Computed values

- intermetallic MgTiPd₂ (Immm, orthorhombic): HISS calculated band gap 0.00 eV